Simulation summary

- hydroxylated hexagonal La2O3(0001) (10.0 OH/nm²), O atom (in AlClHO; bonded to H and Al; accepting an H bond from O) of the adsorbed product of the step O-AlCl2* + H2O → O-AlCl(OH)* + HCl (earlier: AlCl3 monomer binds at O-H and loses Cl as HCl), areal coverage of 0.83 per square nanometer: r²SCAN ΔSCF on r²SCAN+rVV10 geometries (remark: its lab check passed, but had no case like this; one of several forms of this termination; the surface is metastable, as it has a lower form; the substrate's O line converged slowly; the product may have lower forms; a little less sure, as it converged slowly) ΔEB(O 1s) relative to the substrate line 3.54 eV, ΔBE_final(O 1s) vs. substrate peak 2.36 eV
- Zn2SnO4 (P4122) with 12.5% of the Sn sites occupied by Ta (1.5×10²¹ cm⁻³), neutral dopants arranged periodically, fixed undoped r2SCAN cell, without spin-orbit interaction: LAK on r²SCAN geometries (remark: the same calculation in HSE06 missed its lab check) Fermi level with the valence band maximum set to zero 3.692 eV, optical band gap widening 1.424 eV, electron optical mass 0.511 m_e, bare plasma frequency ωp 2.04 eV
- RuO4 adsorbed on aminated monoclinic HfO2(001), with 3.8 bridging NH2 and 3.8 bridging OH per nm², coverage 0.95 per nm², intact: RPA@PBEsol//r²SCAN+rVV10 (remark: not checked against measurements; the surface is metastable, as it has a lower form) adsorbate binding energy Eb (more negative = stronger binding) -0.31 eV
- gaseous RuI2(CO)2, name: dicarbonyldiiodoruthenium: G0W0@ωB97X-D3(BJ)//ωB97X-D3(BJ) (remark: not checked against measurements) negative of the energy of occupied level 13 relative to vacuum, counted from the highest, degenerate levels grouped 36.0 eV
- wurtzite AlN [P63mc], Mg on Al's site next to a vacancy of Al, charge 0, spin 1, about Cs symmetry, nucleus: N with 3 Al at 1.88 to 1.90 Å, 3.56 Å from the atom with the most spin, mean of 2 alike: PBEsol on HSE06 geometries (remark: the ground state is unsure; may be spin-contaminated) isotropic part of the nitrogen-14 hyperfine tensor 9.60 MHz, nitrogen-14 anisotropic hyperfine parameter (A∥ − a)/2 15.7 MHz, ¹⁴N nuclear quadrupole coupling constant 4.93 MHz, site spin magnetisation (Voronoi-cell integration) 0.708 electrons
- α-cristobalite SiO2(101) with 4.9 single silanols per nm², band of the umbrella of CH3 bonded to Si (3 modes per cell) at the reacting site before the step O-SiMe3* + ZnEt2 → O-ZnEt* + SiMe3Et (earlier: SiMe3(NMe2) binds at O-H and loses NMe2 as HNMe2), 1.6 nm² cell: PBEsol (remark: not checked against measurements; rough, from few k-points) in-plane infrared intensity Ix + Iy per cell 99 km/mol
- homogeneous gas reaction W(CH3)6 + H → W(CH2)(CH3)5 + H2 (abstraction by H): transition-state theory with Eckart tunneling on ωB97M-V//ωB97X-D3(BJ) (remark: not checked against measurements) log₁₀ of the rate coefficient in cm³ molecule⁻¹ s⁻¹ at 100 °C in the high-pressure limit -13.6, log₁₀ of the rate coefficient in cm³ molecule⁻¹ s⁻¹ at 200 °C in the high-pressure limit -13.0, log₁₀ of the rate coefficient in cm³ molecule⁻¹ s⁻¹ at 300 °C in the high-pressure limit -12.5, log₁₀ of the rate coefficient in cm³ molecule⁻¹ s⁻¹ at 400 °C in the high-pressure limit -12.2
- (110) facet of CuCl, ligand transfer Cl* + Hhfac → hfac* + HCl, which hands hfac to a top Cu atom (originally bonded to 3 Cl), lateral cell area of 1.60 nm²: RPBE//r²SCAN+rVV10 (remark: not checked against measurements; the whole slab distorted, so it may not be the real surface) adsorption energy of the unreacted molecule (negative = exothermic) 0.61 eV, net reaction energy including product desorption, relative to the separated reactants, for the lowest-energy surface form found 1.44 eV